crystal	space group	functional	remark	result
cubic Zr4Ni5Pt3Sn4	P-43m	r2SCAN+rVV10	-	ΔHf -0.62 eV/atom
trigonal AlGa5N5As	P3m1	r2SCAN+rVV10	-	average volume per atom 12.8 Å3/atom
orthorhombic RuWO4	Cmmm	BEEF-vdW	-	average volume per atom 11.3 Å3/atom
monoclinic Pb2STe	Cm	hybrid DFT (HSE06)	-	ΔE relative to the C2/m configuration -9.000 meV/atom
trigonal CaH2S2	P-3m1	AFQMC	-	cohesive energy (E_coh) 3.572 eV/atom
trigonal Zr6Ge2N	P-31m	DFT (PBEsol)	without LO-TO splitting	top zone-centre optical mode 407 cm-1
MgCuP	P4/nmm	DFT (PBEsol)	-	ΔHf -0.45 eV/atom
RbHf2Cl6	P-31m	PET-OMat-S (machine-learned potential)	-	ΔHf -1.74 eV/atom